Computed values

With TASK, we obtain for interstitial H near the interface of amorphous HfO2 on amorphous In2O3 (2.3 Å into the amorphous In2O3 from interface 1, bonded to 1 O at charge +1, bonded to 2 In at charge -1) (remark: one site in one model; one charge is only metastable; includes a wider rearrangement of the stack; its depth differs with its charge; the same calculation in HSE06 missed its lab check) a trap energy ET − EV for the +1/-1 transition, with respect to the a-In2O3 valence band of 2.71 eV.